Within LDA, C4H6Cl10Sn4 (P-1) is found to have a theoretical energy band gap of 2.91 eV.